Computed values

stannite AZTS
functional: PET-MAD-S 1.6 (machine-learned potential)
heat of formation: -0.51 eV/atom

AuGaNiTi (space group F-43m, cubic)
functional: AM05
heat of formation: -0.39 eV/atom

MgS3Sr2 (space group P-3m1, trigonal)
functional: r²SCAN
CBM effective mass: 0.44 m0

IrRu5 (space group Cmmm)
functional: SevenNet-0 (machine-learned potential)
volume per atom: 14.1 Å3/atom

SrTe4Y2 (space group P2/m, monoclinic)
functional: GGA-PBEsol
heat of formation: -1.50 eV/atom

Al2MnPt4V (space group P4mm, tetragonal)
functional: GGA-PBEsol
heat of formation: -0.67 eV/atom

ordered Mg0.25Hg0.75Te (space group R3m, rhombohedral)
functional: OFR2
volume per atom: 34.3 Å3/atom

I3Ni3Sb (space group Pm, monoclinic)
functional: optB88-vdW
DOS within ~0.2 eV of E_F: 1.019 states/eV per atom

Bi2Sc2SeTe (space group P4mm, tetragonal), (100) biaxial strain, ε = +1%
functional: MS1
DOS within ~0.2 eV of E_F: 0.153 states/eV per atom

InGaSSe, sheet, -0.75% biaxial strain in its plane
functional: r²SCAN
average nearest-neighbor distance: 2.424 Å
thickness d from the bottommost to the topmost atom: 3.166 Å
shortest Ga–neighbor distance in the first coordination shell: 2.353 Å
maximum distance from Ga to its first-shell neighbors: 2.597 Å

Ba2Sc2O5 (space group P4/mmm), at 20 GPa
functional: DD-r2SCANH
calculated energy gap: 3.73 eV

B2Ti2Y (space group I4/mmm, tetragonal), constrained to the LaTi2B2 lattice
functional: GGA-PBEsol
DOS within ~0.2 eV of E_F: 0.982 states/eV per atom